Computed values

O-covered Mo(110) (0.50 ML, threefold sites, 2×1), surface Mo atom (bonded to O and 10 Mo, and to C of the adsorbate; 1.1 Å below the adsorbate-free surface's top heavy atom) beside reacted Hf(MeCp)2Me(OMe) (split into C13H17HfO (on Mo and O) and CH3 (on Mo)), coverage 0.55 per nm² / r²SCAN on r²SCAN+rVV10 geometries (remark: other products may be lower) / Bader charge of Mo (ground state) 0.59 e / Bader charge of Mo (with the core hole, counting its charge) 0.13 e